Simulation summary

With r2SCAN, we obtain for In on the Si site in TiNb2Si2 [#127] (1 of 12 replaced) a ΔE_sub of 2.6 eV.